Simulation summary

Formula & System & Method & Theoretical lowest direct bandgap [eV] & experiment \\
\hline
2H-WSe₂ & under uniaxial strain of +1.6% in the [11̄00] direction, other dimensions fixed & vdW-DF-cx & 1.457 & unstrained WSe2 (2H, P63/mmc): smallest direct gap = 1.71 eV (77 K, A exciton transition energy, exciton binding not added) \\